| Crystal | Case | Method | Remark | Result |
|---|---|---|---|---|
| In2O3 (Ia-3) doped with rhenium to 9.5×10²⁰ cm⁻³ (3.12% of the indium sites) | periodic neutral impurity centers of point group -3, first coordination shell of 6 O, pristine r2SCAN lattice vectors, non-SOC calculation | LAK on r2SCAN geometries | not checked against measurements | Fermi energy measured from the bottom of the conduction band for rigid filling of the undoped host bands with as many electrons 1.172 eV; Fermi-level density of states N(EF) for the same number of electrons in rigid host bands 1.6e+21 per eV per cm³ |
| the gas-phase dissociation Cr(CO)4(NCMe) → Cr(CO)3(NCMe) + CO | NCMe: acetonitrile | ωB97M-V//ωB97X-D3(BJ) | not checked against measurements | bond dissociation energy (BDE) at 0 K 1.17 eV |